{"formula": "trigonal In7Pb2", "sg": "No. 162", "xc": "DFT-r2SCAN", "volume [Å³/atom]": 27.5}
{"formula": "monoclinic SbSeCl", "sg": "No. 12", "case": "+1% (100) biaxial strain", "xc": "rVV10", "volume [Å³/atom]": 28.3}
{"formula": "rhombohedral ordered Cd0.75Hg0.25Te", "sg": "No. 160", "xc": "PET-OMat-S (machine-learned potential)", "volume [Å³/atom]": 36.5}
{"formula": "tetragonal YbNi2Si2", "sg": "No. 139", "xc": "HSE12s", "volume [Å³/atom]": 15.1}